First-principles data

Formula, Space group, Method, Result
cubic CoSi2(111)/monoclinic ScAl3N4(010) [wurtzite (11-20)], -, r2SCAN+rVV10, minimum distance across the interface d_min 1.69 angstrom; interface dipole (ID) 2.34 eV
tetragonal TiNi9Ge2, P4/mmm, r2SCAN meta-GGA, density 8.96 g/cm³; formation energy with respect to competing phases 2 meV per atom; cohesive energy 4.84 eV per atom; electronic density of states at the Fermi level N(EF) 0.44 per eV per atom